Computed values

formula	system	theory	remark	result
clean W(110)	tetrakis(ethylmethylamido)hafnium adsorbed on a full inhibitor layer of ethanol (bound by EtOH → C2H5O* + ½ H2; 6.7 per nm²), surface cell area 1.48 nm², p = 10 Pa	transition-state theory on r²SCAN+rVV10	not checked against measurements; with estimated vibrations	log10 of the equilibrium fractional coverage by the intact molecule at 250 °C, ignoring reactions -9.7
the aqueous cleavage of the Si-H bond of Si(SiH3)3-H (a cluster model of silicon) by HF with acetic acid	3 further explicit waters, etchant at 1 mol/L, its parts already together, direct path with no adduct	ωB97M-V/C-PCM//B3LYP-D4	this method missed its lab check	Gibbs energy of activation at 25 °C taken as the largest increase from the reactants or any preceding minimum 99.5 kJ mol⁻¹; log10 of the Eyring rate constant per bond (s⁻¹) at 25 °C and 1 M preassociated etchant -4.6